Relaxed structures from a DFT study of SiCl4 adsorbed on Si-terminated MnP-type RhSi(011) (axes b < a < c) precovered with 7.6 Cl per nm²

They can include metastable forms and reference structures, such as a clean host or a free molecule. Learned potentials proposed many of the starting structures, and made any amorphous part.

A slab (Cl16Rh48Si49), relaxed in rev-vdW-DF2 with the first 48 atoms held:
113
Lattice="13.2151 0 0 -5.5688 11.9845 0 0 0 27.5" pbc="T T F"
Si 12.645 1.027 6
Si 5.431 1.414 6
Si 7.949 4.023 6
Si 0.735 4.41 6
Si 3.253 7.019 6
Si 9.255 7.406 6
Si -1.443 10.016 6
Si 4.559 10.403 6
Rh 10.353 0.718 6.726
Rh 1.421 2.201 6.726
Rh 5.657 3.714 6.726
Rh 9.94 5.197 6.726
Rh 0.961 6.71 6.726
Rh 5.244 8.194 6.726
Rh -3.735 9.707 6.726
Rh 0.548 11.19 6.726
Rh 3.475 0.243 6.992
Rh 7.711 1.756 6.992
Rh -1.221 3.239 6.992
Rh 3.015 4.752 6.992
Rh 7.298 6.235 6.992
Rh -1.681 7.748 6.992
Rh 2.602 9.231 6.992
Rh 6.838 10.744 6.992
Si 3.701 2.543 7.718
Si 9.702 2.93 7.718
Si -0.995 5.539 7.718
Si 5.006 5.926 7.718
Si 7.524 8.535 7.718
Si 0.31 8.922 7.718
Si 2.828 11.531 7.718
Si -4.386 11.918 7.718
Si 0.161 2.173 8.795
Si 6.162 2.559 8.795
Si 8.68 5.169 8.795
Si 1.466 5.556 8.795
Si 3.984 8.165 8.795
Si -3.23 8.552 8.795
Si -0.712 11.161 8.795
Si 5.289 11.548 8.795
Rh 6.848 0.35 9.521
Rh 11.084 1.863 9.521
Rh 2.152 3.346 9.521
Rh 6.388 4.859 9.521
Rh -2.544 6.343 9.521
Rh 1.692 7.856 9.521
Rh 5.975 9.339 9.521
Rh -3.004 10.852 9.521
Rh 4.237 1.399 9.707
Rh 8.439 2.934 9.706
Rh 8.06 7.391 9.706
Rh -0.953 8.926 9.707
Rh -0.459 4.401 9.802
Rh 3.748 5.932 9.802
Rh 3.364 10.393 9.801
Rh 7.571 11.925 9.799
Si 9.115 0.729 10.476
Si 1.951 1.083 10.478
Si 4.414 3.713 10.512
Si 10.463 4.07 10.511
Si -0.277 6.721 10.479
Si 5.775 7.075 10.478
Si 8.239 9.705 10.509
Si 1.071 10.062 10.513
Si 11.653 0.83 11.618
Si 0.974 3.427 11.62
Si 2.26 6.822 11.619
Si 4.796 9.417 11.618
Si 5.651 0.434 11.692
Si 6.967 3.811 11.692
Si 9.475 6.426 11.692
Si -2.424 9.803 11.693
Rh 3.32 0.168 12.16
Rh 7.708 1.584 12.158
Rh 7.144 6.16 12.16
Rh -1.684 7.576 12.16
Rh 6.78 10.587 12.341
Rh 5.005 2.626 12.439
Rh -1.339 3.12 12.35
Rh 9.227 4.148 12.438
Rh 2.957 4.595 12.352
Rh 8.828 8.618 12.437
Rh 2.484 9.112 12.352
Rh -0.165 10.14 12.44
Rh 0.719 1.171 12.517
Rh 0.323 5.64 12.518
Rh 4.543 7.163 12.516
Rh 4.144 11.63 12.512
Si 9.789 1.979 13.317
Si 2.803 2.22 13.323
Si 5.272 4.947 13.285
Si -1.995 5.366 13.285
Si 0.396 7.972 13.323
Si 6.627 8.213 13.321
Si -4.123 10.939 13.283
Si 1.828 11.361 13.286
Cl -0.472 2.139 14.427
Cl 1.702 4.971 14.427
Cl 3.354 8.128 14.427
Cl 5.526 10.958 14.41
Cl 5.602 4.718 15.314
Cl -2.343 5.565 15.314
Cl -3.8 10.709 15.314
Cl 1.479 11.571 15.313
Cl 3.037 2.093 15.373
Cl 9.574 2.138 15.366
Cl 0.184 8.139 15.373
Cl 6.865 8.094 15.371
Cl 4.158 9.883 17.531
Cl 12.164 0.167 17.64
Si 4.956 11.421 18.601
Cl 9.133 0.912 18.796
Cl 5.497 10.753 20.446

A slab (Cl16Rh48Si49), relaxed in rev-vdW-DF2 with the first 48 atoms held:
113
Lattice="13.2151 0 0 -5.5688 11.9845 0 0 0 27.5" pbc="T T F"
Si 12.645 1.027 6
Si 5.431 1.414 6
Si 7.949 4.023 6
Si 0.735 4.41 6
Si 3.253 7.019 6
Si 9.255 7.406 6
Si -1.443 10.016 6
Si 4.559 10.403 6
Rh 10.353 0.718 6.726
Rh 1.421 2.201 6.726
Rh 5.657 3.714 6.726
Rh 9.94 5.197 6.726
Rh 0.961 6.71 6.726
Rh 5.244 8.194 6.726
Rh -3.735 9.707 6.726
Rh 0.548 11.19 6.726
Rh 3.475 0.243 6.992
Rh 7.711 1.756 6.992
Rh -1.221 3.239 6.992
Rh 3.015 4.752 6.992
Rh 7.298 6.235 6.992
Rh -1.681 7.748 6.992
Rh 2.602 9.231 6.992
Rh 6.838 10.744 6.992
Si 3.701 2.543 7.718
Si 9.702 2.93 7.718
Si -0.995 5.539 7.718
Si 5.006 5.926 7.718
Si 7.524 8.535 7.718
Si 0.31 8.922 7.718
Si 2.828 11.531 7.718
Si -4.386 11.918 7.718
Si 0.161 2.173 8.795
Si 6.162 2.559 8.795
Si 8.68 5.169 8.795
Si 1.466 5.556 8.795
Si 3.984 8.165 8.795
Si -3.23 8.552 8.795
Si -0.712 11.161 8.795
Si 5.289 11.548 8.795
Rh 6.848 0.35 9.521
Rh 11.084 1.863 9.521
Rh 2.152 3.346 9.521
Rh 6.388 4.859 9.521
Rh -2.544 6.343 9.521
Rh 1.692 7.856 9.521
Rh 5.975 9.339 9.521
Rh -3.004 10.852 9.521
Rh 4.237 1.399 9.706
Rh 8.439 2.933 9.706
Rh 8.06 7.392 9.706
Rh -0.953 8.926 9.706
Rh -0.458 4.401 9.801
Rh 3.748 5.932 9.802
Rh 3.364 10.393 9.802
Rh 7.571 11.925 9.801
Si 9.115 0.729 10.478
Si 1.952 1.083 10.478
Si 4.414 3.713 10.512
Si 10.463 4.07 10.51
Si -0.277 6.721 10.477
Si 5.776 7.075 10.478
Si 8.238 9.705 10.511
Si 1.071 10.062 10.512
Si 11.652 0.828 11.618
Si 0.975 3.426 11.619
Si 2.261 6.822 11.619
Si 4.796 9.419 11.619
Si 5.651 0.434 11.692
Si 6.967 3.81 11.692
Si 9.476 6.426 11.694
Si -2.425 9.803 11.693
Rh 3.32 0.168 12.16
Rh 7.708 1.584 12.16
Rh 7.144 6.16 12.16
Rh -1.683 7.576 12.16
Rh -1.339 3.118 12.345
Rh 6.779 10.587 12.349
Rh 5.005 2.626 12.439
Rh 9.227 4.147 12.437
Rh 2.957 4.595 12.35
Rh 8.829 8.618 12.439
Rh 2.484 9.112 12.352
Rh -0.165 10.14 12.439
Rh 0.718 1.171 12.515
Rh 0.325 5.639 12.513
Rh 4.541 7.162 12.514
Rh 4.146 11.633 12.518
Si 9.787 1.981 13.322
Si 2.803 2.22 13.321
Si 5.271 4.947 13.285
Si -1.99 5.362 13.278
Si 0.396 7.971 13.322
Si 6.625 8.214 13.316
Si -4.123 10.941 13.284
Si 1.828 11.359 13.285
Cl -0.471 2.142 14.424
Cl 1.703 4.971 14.425
Cl 3.357 8.133 14.426
Cl 5.527 10.968 14.427
Cl 5.599 4.722 15.314
Cl -2.318 5.546 15.307
Cl -3.807 10.713 15.315
Cl 1.477 11.562 15.313
Cl 3.041 2.093 15.371
Cl 9.569 2.15 15.372
Cl 0.183 8.13 15.373
Cl 6.853 8.093 15.366
Cl -2.794 8.165 17.804
Cl 8.283 5.616 17.888
Si 8.89 7.312 18.84
Cl 7.335 8.623 18.947
Cl 9.518 6.846 20.719

A slab (Cl16Rh48Si49), relaxed in rev-vdW-DF2 with the first 48 atoms held:
113
Lattice="13.2151 0 0 -5.5688 11.9845 0 0 0 27.5" pbc="T T F"
Si 12.645 1.027 6
Si 5.431 1.414 6
Si 7.949 4.023 6
Si 0.735 4.41 6
Si 3.253 7.019 6
Si 9.255 7.406 6
Si -1.443 10.016 6
Si 4.559 10.403 6
Rh 10.353 0.718 6.726
Rh 1.421 2.201 6.726
Rh 5.657 3.714 6.726
Rh 9.94 5.197 6.726
Rh 0.961 6.71 6.726
Rh 5.244 8.194 6.726
Rh -3.735 9.707 6.726
Rh 0.548 11.19 6.726
Rh 3.475 0.243 6.992
Rh 7.711 1.756 6.992
Rh -1.221 3.239 6.992
Rh 3.015 4.752 6.992
Rh 7.298 6.235 6.992
Rh -1.681 7.748 6.992
Rh 2.602 9.231 6.992
Rh 6.838 10.744 6.992
Si 3.701 2.543 7.718
Si 9.702 2.93 7.718
Si -0.995 5.539 7.718
Si 5.006 5.926 7.718
Si 7.524 8.535 7.718
Si 0.31 8.922 7.718
Si 2.828 11.531 7.718
Si -4.386 11.918 7.718
Si 0.161 2.173 8.795
Si 6.162 2.559 8.795
Si 8.68 5.169 8.795
Si 1.466 5.556 8.795
Si 3.984 8.165 8.795
Si -3.23 8.552 8.795
Si -0.712 11.161 8.795
Si 5.289 11.548 8.795
Rh 6.848 0.35 9.521
Rh 11.084 1.863 9.521
Rh 2.152 3.346 9.521
Rh 6.388 4.859 9.521
Rh -2.544 6.343 9.521
Rh 1.692 7.856 9.521
Rh 5.975 9.339 9.521
Rh -3.004 10.852 9.521
Rh 4.237 1.399 9.706
Rh 8.439 2.934 9.706
Rh 8.06 7.392 9.706
Rh -0.953 8.926 9.706
Rh -0.459 4.401 9.802
Rh 3.748 5.933 9.801
Rh 3.364 10.393 9.801
Rh 7.571 11.925 9.802
Si 9.115 0.729 10.477
Si 1.952 1.083 10.478
Si 4.414 3.713 10.511
Si 10.463 4.07 10.511
Si -0.277 6.721 10.478
Si 5.776 7.075 10.477
Si 8.237 9.705 10.512
Si 1.071 10.062 10.512
Si 11.653 0.829 11.619
Si 0.973 3.426 11.619
Si 2.259 6.821 11.619
Si 4.798 9.419 11.619
Si 5.652 0.434 11.693
Si 6.967 3.81 11.694
Si 9.475 6.426 11.692
Si -2.424 9.802 11.692
Rh 3.321 0.167 12.16
Rh 7.708 1.584 12.159
Rh 7.143 6.16 12.159
Rh -1.684 7.576 12.16
Rh 2.956 4.595 12.348
Rh 2.484 9.111 12.349
Rh 5.005 2.626 12.439
Rh -1.339 3.12 12.35
Rh 9.227 4.148 12.438
Rh 8.829 8.618 12.439
Rh -0.164 10.14 12.439
Rh 6.781 10.586 12.351
Rh 0.719 1.171 12.516
Rh 0.322 5.639 12.516
Rh 4.541 7.164 12.513
Rh 4.146 11.629 12.512
Si 9.791 1.978 13.314
Si 2.803 2.22 13.32
Si 5.267 4.949 13.28
Si -1.995 5.366 13.285
Si 0.396 7.972 13.321
Si 6.626 8.212 13.322
Si -4.12 10.939 13.285
Si 1.831 11.357 13.284
Cl -0.464 2.144 14.426
Cl 1.705 4.974 14.425
Cl 3.355 8.134 14.425
Cl 5.525 10.964 14.426
Cl 5.582 4.732 15.308
Cl -2.346 5.563 15.315
Cl -3.788 10.708 15.313
Cl 1.497 11.556 15.315
Cl 3.034 2.098 15.372
Cl 9.586 2.131 15.363
Cl 0.18 8.135 15.371
Cl 6.865 8.083 15.372
Cl 5.867 2.06 17.807
Cl 8.18 4.449 17.933
Si 7.477 2.764 18.836
Cl 8.935 1.343 18.858
Cl 6.924 3.201 20.745

A slab (Cl16Rh48Si49), relaxed in rev-vdW-DF2 with the first 48 atoms held:
113
Lattice="13.2151 0 0 -5.5688 11.9845 0 0 0 27.5" pbc="T T F"
Si 12.645 1.027 6
Si 5.431 1.414 6
Si 7.949 4.023 6
Si 0.735 4.41 6
Si 3.253 7.019 6
Si 9.255 7.406 6
Si -1.443 10.016 6
Si 4.559 10.403 6
Rh 10.353 0.718 6.726
Rh 1.421 2.201 6.726
Rh 5.657 3.714 6.726
Rh 9.94 5.197 6.726
Rh 0.961 6.71 6.726
Rh 5.244 8.194 6.726
Rh -3.735 9.707 6.726
Rh 0.548 11.19 6.726
Rh 3.475 0.243 6.992
Rh 7.711 1.756 6.992
Rh -1.221 3.239 6.992
Rh 3.015 4.752 6.992
Rh 7.298 6.235 6.992
Rh -1.681 7.748 6.992
Rh 2.602 9.231 6.992
Rh 6.838 10.744 6.992
Si 3.701 2.543 7.718
Si 9.702 2.93 7.718
Si -0.995 5.539 7.718
Si 5.006 5.926 7.718
Si 7.524 8.535 7.718
Si 0.31 8.922 7.718
Si 2.828 11.531 7.718
Si -4.386 11.918 7.718
Si 0.161 2.173 8.795
Si 6.162 2.559 8.795
Si 8.68 5.169 8.795
Si 1.466 5.556 8.795
Si 3.984 8.165 8.795
Si -3.23 8.552 8.795
Si -0.712 11.161 8.795
Si 5.289 11.548 8.795
Rh 6.848 0.35 9.521
Rh 11.084 1.863 9.521
Rh 2.152 3.346 9.521
Rh 6.388 4.859 9.521
Rh -2.544 6.343 9.521
Rh 1.692 7.856 9.521
Rh 5.975 9.339 9.521
Rh -3.004 10.852 9.521
Rh 4.237 1.399 9.706
Rh 8.439 2.933 9.706
Rh 8.06 7.392 9.707
Rh -0.953 8.926 9.707
Rh -0.459 4.401 9.799
Rh 3.748 5.933 9.802
Rh 3.364 10.393 9.802
Rh 7.571 11.924 9.801
Si 9.115 0.729 10.478
Si 1.953 1.083 10.476
Si 4.414 3.713 10.511
Si 10.462 4.071 10.509
Si -0.276 6.721 10.478
Si 5.775 7.075 10.479
Si 8.237 9.705 10.513
Si 1.071 10.062 10.512
Si 11.652 0.827 11.618
Si 0.975 3.427 11.618
Si 2.261 6.822 11.62
Si 4.798 9.419 11.62
Si 5.652 0.434 11.692
Si 6.967 3.811 11.692
Si 9.475 6.427 11.693
Si -2.424 9.802 11.692
Rh 3.321 0.167 12.158
Rh 7.708 1.584 12.16
Rh 7.144 6.16 12.161
Rh -1.683 7.576 12.16
Rh -1.339 3.12 12.341
Rh 5.006 2.626 12.438
Rh 9.228 4.147 12.438
Rh 2.957 4.595 12.351
Rh 8.829 8.618 12.44
Rh 2.485 9.112 12.352
Rh -0.164 10.14 12.439
Rh 6.781 10.586 12.352
Rh 0.718 1.169 12.512
Rh 0.323 5.64 12.517
Rh 4.543 7.164 12.518
Rh 4.146 11.632 12.517
Si 9.788 1.98 13.321
Si 2.802 2.221 13.317
Si 5.271 4.947 13.285
Si -1.994 5.365 13.283
Si 0.396 7.971 13.323
Si 6.627 8.213 13.323
Si -4.119 10.939 13.286
Si 1.828 11.36 13.285
Cl -0.474 2.138 14.411
Cl 1.702 4.968 14.427
Cl 3.354 8.132 14.428
Cl 5.521 10.961 14.427
Cl 5.598 4.715 15.314
Cl -2.339 5.561 15.314
Cl -3.781 10.712 15.313
Cl 1.481 11.563 15.314
Cl 3.037 2.093 15.367
Cl 9.58 2.146 15.371
Cl 0.182 8.13 15.374
Cl 6.867 8.091 15.373
Cl 12.333 0.448 17.532
Cl 0.155 3.613 17.638
Si 0.18 1.818 18.6
Cl 2.103 1.173 18.795
Cl -0.653 2.032 20.445
